Formula & Symmetry & Method & λ_dip (reflectance) [nm] & Reflectivity at the bottom of the spectral dip [%] \\
\hline
ScHf₂ZrAs₄ & P2/m & DFT-r2SCAN & 660 & 35 \\
Ca2InBiSb & P21/m & r2SCAN+rVV10 & 460 & 39 \\
Na₃AuGe₄ & Pmmn & DFT-r2SCAN & 510 & 39 \\
La₃CoBi & Pm-3m & r2SCAN+rVV10 & 650 & 40 \\
La₂Ga₃Ge & Fmmm & DFT-r2SCAN & 510 & 41 \\
ScMgCu₄In₂ & P4/mmm & DFT-r2SCAN & 430 & 46 \\
CoGa₅ & I4/mcm & DFT-r2SCAN & 480 & 62 \\
Mg₄Pt₅Sb₄ & R3m & DFT-r2SCAN & 510 & 36 \\
MoNiPd & Imm2 & DFT-r2SCAN & 650 & 60 \\
Y₆C₂PSe₃ & C2/m & DFT-r2SCAN & 410 & 26 \\
YCu₄Si₃ & P4/mmm & DFT-r2SCAN & 520 & 37 \\
K8CaSe6 & I-42m & r2SCAN+rVV10 & 540 & 8 \\
Ti3WRh2 & P4/mmm & DFT-r2SCAN & 430 & 46 \\
SrAgSn₃ & Cmcm & DFT-r2SCAN & 630 & 54 \\
Ti₄NiC₂ & Cmcm & DFT-r2SCAN & 570 & 43 \\
Ba₃Ru₄Ga₄ & I-43m & DFT-r2SCAN & 520 & 36 \\